ωB97M-V//ωB97X-D3(BJ) predicts that gaseous VCl3(NCO) (name: trichloro(isocyanato)vanadium) has a V 3d contribution to the orbital from which the electron is removed in vertical ionisation of 68 %, a Cl 3p contribution to the orbital from which the electron is removed in vertical ionisation of 22 % and a r_rms of the orbital vacated on vertical ionisation of 1.4 Å. ωB97M-V//ωB97X-D3(BJ) predicts that gaseous V(OiPr)2 (name: diisopropoxovanadium) has a V 3d contribution to the orbital from which the electron is removed in vertical ionisation of 54 %, a V 4s contribution to the orbital from which the electron is removed in vertical ionisation of 41 % and a r_rms of the orbital vacated on vertical ionisation of 1.4 Å. ωB97M-V//ωB97X-D3(BJ) predicts that gaseous VBr4 (name: vanadium tetrabromide) has a V 3d contribution to the orbital from which the electron is removed in vertical ionisation of 68 %, a Br 4p contribution to the orbital from which the electron is removed in vertical ionisation of 29 % and a r_rms of the orbital vacated on vertical ionisation of 1.5 Å.